First-principles data

crystal & space group & theory & remark & result \\
\hline
magnetoplumbite-type CaAl$_{12}$O$_{19}$ & - & DFT (r2SCAN) & has imaginary modes & most negative vibrational frequency of the lattice -98 cm^-1; highest phonon frequency ω$_{max}$ 929 cm^-1; highest zone-centre LO frequency 926 cm^-1 \\
hexagonal MgNi$_{6}$Si$_{6}$ & #191 & DFT (r2SCAN) & has imaginary modes & most negative vibrational frequency of the lattice -100 cm^-1; highest phonon frequency ω$_{max}$ 509 cm^-1 \\
trigonal P$_{2}$TeO$_{6}$F$_{2}$ & #147 & r2SCAN+rVV10 & has imaginary modes & most negative vibrational frequency of the lattice -96 cm^-1; highest phonon frequency ω$_{max}$ 1200 cm^-1; highest zone-centre LO frequency 1182 cm^-1 \\
hexagonal Pt$_{2}$B & #194 & DFT (r2SCAN) & has imaginary modes & most negative vibrational frequency of the lattice -11 cm^-1; highest phonon frequency ω$_{max}$ 560 cm^-1 \\
beta-Zr & - & DFT (r2SCAN) & has imaginary modes & most negative vibrational frequency of the lattice -102 cm^-1; highest phonon frequency ω$_{max}$ 173 cm^-1 \\
tetragonal BiNiON & #129 & DFT (r2SCAN) & has imaginary modes & most negative vibrational frequency of the lattice -17 cm^-1; highest phonon frequency ω$_{max}$ 552 cm^-1 \\
Tl3TiOF5 & P1 & DFT (r2SCAN) & has imaginary modes & most negative vibrational frequency of the lattice -12 cm^-1; highest phonon frequency ω$_{max}$ 836 cm^-1; highest zone-centre LO frequency 836 cm^-1 \\
Ta8CN7 & Fm-3m & DFT (r2SCAN) & has imaginary modes & most negative vibrational frequency of the lattice -224 cm^-1; highest phonon frequency ω$_{max}$ 717 cm^-1 \\
Sr4ZrTi3O12 & Pmmm & DFT (r2SCAN) & has imaginary modes & most negative vibrational frequency of the lattice -199 cm^-1; highest phonon frequency ω$_{max}$ 932 cm^-1 \\
monoclinic Ca$_{2}$WO$_{5}$ & #14 & DFT (r2SCAN) & has imaginary modes & most negative vibrational frequency of the lattice -103 cm^-1; highest phonon frequency ω$_{max}$ 876 cm^-1 \\